DFT results

a mean-field microkinetic model on r²SCAN+rVV10//rev-vdW-DF2 (worse than guessing on published processes) gives thermal ALD of Ru on Ru(0001) from RuH2(PF3)4, then O2, then CH3OH (doses: 10 Pa for 2 s then 100 Pa for 10 s then 100 Pa for 10 s, with 5 s purges) (remark: this model missed its lab check; unlimited, CVD-like growth from an endless supply of gas, with solid RuO2 favoured) a net number of Ru atoms deposited per unit area per cycle at 100 °C of 0.29 atoms/nm².

a mean-field microkinetic model on rev-vdW-DF2 (worse than guessing on published processes) predicts that thermal ALD of RuSi on Ru/Si-terminated CsCl-type RuSi(110) from RuCp2, then Si3H8 (doses: 10 Pa for 2 s then 100 Pa for 10 s, with 5 s purges) (remark: this model missed its lab check; growth from the precursor alone may be false; the model has no sink for the precursor's carbon, so any that stays limits growth; no growth of RuSi, with solid C favoured; that may be false, as this functional puts deposition too far uphill) has a net number of Ru atoms deposited per unit area per cycle at 200 °C of 0.00 atoms/nm², a net number of Si atoms deposited per unit area per cycle at 200 °C of 0.00 atoms/nm², a net number of Ru atoms deposited per unit area per cycle at 400 °C of 0.061 atoms/nm² and a net number of Si atoms deposited per unit area per cycle at 400 °C of 0.091 atoms/nm².